- a-InGaZnO4, O atom (bonded to 2 In and 2 Ga at 2.06 to 2.42 Å), defect-free, melt-quenched sample 1: r2SCAN meta-GGA (remark: such values missed their lab check; a learned potential made the glass) ¹⁷O C_Q 3.49 MHz, EFG asymmetry parameter η 0.76
- amorphous phase of In-Ga-Zn-O with 4:2:3 cation stoichiometry, O atom (neighbours Zn at 1.94 Å (which has 4 O), Ga at 2.06 Å (5 O), Zn at 2.12 Å (5 O), In at 2.30 Å (5 O); 3.25 Å from the defect) at an O vacancy (charge 0; the missing O was bonded to 3 In and 1 Zn; nearest metals In at 1.8 Å, Zn at 1.8 Å, In at 2.5 Å, In at 3.1 Å and Zn at 3.6 Å): HSE06 on r2SCAN geometries (remark: such values missed their lab check; a learned potential made the glass) ¹⁷O C_Q -2.41 MHz, EFG asymmetry parameter η 0.32